Computed values

Pt5Pd7 in Cm, Pd-site Cu (Cu_Pd) (site 4 of 7), 1 of 21 replaced; r²SCAN; unit-cell edge length a 11.72 angstrom; b lattice parameter 3.922 angstrom; unit cell dimension c 8.731 angstrom; average of the 12 shortest interatomic distances from the doping site 2.732 angstrom; relative change in mean atomic volume -0.516 %
Ti3Sn in Pm-3m, Sn-site Ca (Ca_Sn), 1 of 8 replaced; HSE; ΔE_sub 4.1 eV